Q: What does hybrid DFT (HSE06) give for Fe7Al (I4/mmm) (+3.6% biaxial strain in the (001) plane)?
A: The magnetization M is 2.4 μ_B/atom.

Q: What does PBEsol+SOC give for ZnMnSi (P4/nmm) (remark: not the ground state)?
A: The magnetization M is 0.6 μ_B/atom.

Task: estimate the vdW-DF result for HfZrVS6 (R3).
Answer: magnetization M 0.1 μ_B/atom

Task: estimate the DFT (PBEsol) result for V2FePt5 (P-4m2) (remark: doubtful).
Answer: magnetization M 0.1 μ_B/atom

Q: What does DFT (r2SCAN) give for ZrNbMn2 (I41/amd) (spins ferromagnetic)?
A: The magnetization M is 0.1 μ_B/atom.

Task: estimate the optB86b-vdW result for NpPd2Ge2 (I4/mmm).
Answer: magnetization M 0.8 μ_B/atom

Task: estimate the hybrid DFT (HSE06) result for UNi2P2 (I4/mmm) (+0.75% uniaxial strain along [110]).
Answer: magnetization M 0.5 μ_B/atom

Q: What does DFT (PBEsol) give for Ta4CoW5 (P4/mmm)?
A: The magnetization M is 0.1 μ_B/atom.

Q: What does DFT (PBEsol) give for MnFe2In (P4/mmm)?
A: The magnetization M is 1.9 μ_B/atom.

Q: What does DFT (PBEsol) give for CoNi4Pd3 (Cmmm)?
A: The magnetization M is 0.7 μ_B/atom.

Task: estimate the GAM result for MoRu4Ge3 (I4/mmm).
Answer: magnetization M 0.2 μ_B/atom

Q: What does DFT (LDA) give for TaRhCoPt (Pmmm) (+1% uniaxial strain along [001], other dimensions held)?
A: The magnetization M is 0.1 μ_B/atom.